Simulation summary

Calculations on Mn on Ca's site in Ca(OH)Cl (space group P63mc) (in the growth that favours it most) with r²SCAN with HSE06 band edges yield a formation energy in the 0 charge state with the Fermi level at the valence band maximum of 0.34 eV.